At the r2SCAN on r2SCAN+rVV10 geometries level, one CH4 molecule in H-free a-SiO_xC_y with 9 at.% C (cell composition Si42C10O64) (guest in the most stable position of one cell, its centre 3.44 Å from the nearest atom of the empty glass, nearest guest–host pair H–O at 2.61 Å) (remark: not checked against measurements; the glass is a bond-switching model) shows a solution energy E_sol (gas-phase reference, negative = bound) of -0.09 eV.
According to r2SCAN+rVV10, a single Mo adatom on the Co(0001) surface whose outermost layer is one-quarter Zn (remark: not checked against measurements; the added element's arrangement is assumed) has an adatom migration barrier for hopping in the most favourable direction of 0.608 eV and an E_exch, barrier for swapping with a top-layer atom of 1.215 eV.
At the a collision-limit estimate on PBE0-D3(BJ) level, the gas-phase reaction GaMe2(OtBu) → GaMe(OtBu) + Me (remark: not checked against measurements) shows a log10 k_∞ (s⁻¹), upper bound, 200 °C of -14.6, a log10 k_∞ (s⁻¹), upper bound, 300 °C of -8.8 and a log10 k_∞ (s⁻¹), upper bound, 400 °C of -4.8.
According to HISS, the N_O defect in a-In-Ga-Zn-O with a cation ratio of In:Ga:Zn = 3:1:2 (remark: a learned potential made the glass; not checked against measurements, and a related check on crystals missed; the sites that gave a value needn't be typical) has a standard deviation across sites of the reaction energy ΔE for V_O (q = 0) + ½N2 → filled vacancy (q = -1) at E_F = E_CBM of 0.41 eV and a standard deviation across sites of the reaction energy ΔE for V_O (q = +2) + ½N2 → filled vacancy (q = -1) at E_F = E_CBM of 1.11 eV.